Formula  Case  Theory  Remark  Coverage-induced change in adsorption energy from the clean surface (positive if weaker) [eV]
Mo(CO)₂ on O-precovered Mo(110) (11.4 O/nm²)  1.75 nm² of surface per periodic cell  rev-vdW-DF2  this method missed its lab check on clean surfaces; the layer has a lower arrangement that the search missed; the clean surface's cell may differ in width  2.00
RuCp2 adsorbed on Ru(0001) precovered with 7.5 NH per nm²  1.59 nm² cell  r²SCAN+rVV10//rev-vdW-DF2  the same calculation in rev-vdW-DF2 missed its lab check on clean surfaces; it binds differently on the clean surface  0.43
Zn(C2H5)2 adsorbed on Ir(111) precovered with 15.5 Zn per nm²  1.03 nm² cell  rev-vdW-DF2  this method missed its lab check on clean surfaces; an adsorbed state may be short-lived; it may split as it lands  1.41